At the DFT-HSE06 level, a silicon-site vacancy complexed with vanadium at the silicon position in 4H-SiC (4H polytype, charge -1, spin 1, on the hexagonal site of Si and the quasi-cubic site of Si, about Cs symmetry, nucleus: C with 3 Si at 1.83 Å, 3.33 Å from the atom with the most spin, mean of 2 alike) shows an isotropic ¹³C hyperfine coupling a of 63.0 MHz, an axial ¹³C hyperfine coupling b (A∥ = a + 2b) of 21.9 MHz, a net spin on the atom (in its Voronoi cell) of 0.502 electrons, a net s spin on the atom (in its PAW sphere) of 0.026 electrons and a net p spin on the atom (in its PAW sphere) of 0.255 electrons.

According to r2SCAN on HSE06 geometries, the Si<sub>C</sub>-B<sub>C</sub> associate in cubic diamond (C) (charge 0, spin 1/2, about C3v symmetry, nucleus: C with 4 C at 1.53 to 1.54 Å, 3.71 Å from the atom with the most spin, mean of 3 alike) (remark: in a test radical the isotropic part was over 25% off the all-electron value) has an isotropic ¹³C hyperfine coupling a of 8.82 MHz and an axial ¹³C hyperfine coupling b (A∥ = a + 2b) of 2.01 MHz.